Calculated properties

We ran HISS on the point defect Ru$_{Pd}$ in FeSi-type PdAl (1 in 16) and found that its mean density of states in a window of roughly ±0.4 eV centred on E$_F$ is 0.286 states/eV per atom.